Calculated properties

rhombohedral Se2 Ti1 (R-3m) / LDA (VWN) / mean density of states in a window of roughly ±0.2 eV centred on EF: 0.316 states/eV per atom / mean Fermi speed: 3.689 10⁵ m/s
Ni3 V1, film with its surfaces parallel to the (10-10) planes, about 8 Å thick / BEEF-vdW / mean density of states in a window of roughly ±0.2 eV centred on EF: 0.744 states/eV per atom
monoclinic Al2 Pt8 Rh1(001) slab (C2/m), 11.8 Å film / r2SCAN / mean density of states in a window of roughly ±0.2 eV centred on EF: 0.789 states/eV per atom
trigonal In2 Se1 (P-3m1) / HSE06 / mean density of states in a window of roughly ±0.2 eV centred on EF: 0.263 states/eV per atom / mean Fermi speed: 8.966 10⁵ m/s
trigonal Rh1 Ru2(10-11) slab (P-3m1), 9.2 Å film / OFR2 / mean density of states in a window of roughly ±0.2 eV centred on EF: 1.401 states/eV per atom
tetragonal Bi2 O1 Sc4(100) slab (I4/mmm), 8.6 Å film / r2SCAN / mean density of states in a window of roughly ±0.2 eV centred on EF: 0.926 states/eV per atom
monoclinic Al1 Au3 In1(100) slab (P21/m), 10.8 Å film / LDA (remark: doubtful: the cells may differ in a second way, such as a distortion that only some of them made, so their differences needn't come from the stated change) / mean density of states in a window of roughly ±0.2 eV centred on EF: 0.277 states/eV per atom
tetragonal La2 Mg1 Y1(100) slab (I-4m2), 9.9 Å film / PBEsol / mean density of states in a window of roughly ±0.2 eV centred on EF: 1.595 states/eV per atom
tetragonal Mg4 Zr5 (I4/mmm) / vdW-DF3-opt1 / mean density of states in a window of roughly ±0.2 eV centred on EF: 1.083 states/eV per atom
orthorhombic Br1 Co1 Te1 (Pmmn), two-dimensional structure, 1 layer / LDA / mean density of states in a window of roughly ±0.2 eV centred on EF: 0.540 states/eV per atom / largest atomic spin magnetic moment: 0.000 Bohr magnetons
orthorhombic Hf2 Ir1 Si2(100) slab (Immm), 3.8 Å film / r²SCAN+SOC / mean density of states in a window of roughly ±0.2 eV centred on EF: 0.891 states/eV per atom
trigonal Ge1 Ni4 Si1 Sr2(10-10) slab (P-3m1), 10.5 Å film / r2SCAN (remark: doubtful) / mean density of states in a window of roughly ±0.2 eV centred on EF: 0.595 states/eV per atom
tetragonal Ni4 P2 Ti1(001) slab (P42/mnm), 5.3 Å film / HISS / mean density of states in a window of roughly ±0.2 eV centred on EF: 0.521 states/eV per atom
cubic Au1 Cu1(110) slab (Pm-3m), 6.5 Å film / HSE06 (remark: doubtful) / mean density of states in a window of roughly ±0.2 eV centred on EF: 0.245 states/eV per atom
NiAgF2 (R-3m), (11-20) surface, 5.8 Å film / PBEsol (remark: doubtful) / mean density of states in a window of roughly ±0.2 eV centred on EF: 0.517 states/eV per atom / spin polarization around the Fermi energy: -63.58 %
tetragonal Fe1 Pt1 Sc2(110) slab (P4/mmm), 4.5 Å film / r2SCAN / mean density of states in a window of roughly ±0.2 eV centred on EF: 0.792 states/eV per atom